Within r²SCAN+rVV10, InMe3 adsorbed on hydroxylated α-Al2O3(0001), with 5.1 terminal OH and 5.1 bridging OH per nm² (adsorbed as the whole molecule, 0.73 per square nanometre) (remark: partly dissociated, with a bond stretched by over 18%; a bond of the surface opens) is found to have a shortest In-O bond length between adsorbate and surface of 2.25 Å, a shortest C-Al bond length between adsorbate and surface of 2.11 Å, a largest change in In-C bond length on adsorption of 0.410 Å and a largest change in C-H bond length on adsorption of 0.010 Å.